First-principles data

| Compound | System | Functional | Remark | Δd_1,2/d_bulk (cation layers counted from the surface, average of both surfaces) [%] | Δd_2,3/d_bulk (cation layers counted from the surface, average of both surfaces) [%] | Δd_3,4/d_bulk (cation layers counted from the surface, average of both surfaces) [%] |
|---|---|---|---|---|---|---|
| a free-standing (010) film of 6 cation layers cut from polar orthorhombic (Pca21) ZrO2 | polar axis c, with 1 NH3 taken up on each face per 27 Å² cell | r2SCAN+rVV10 | not checked against measurements | -3.2 | 0.3 | -0.8 |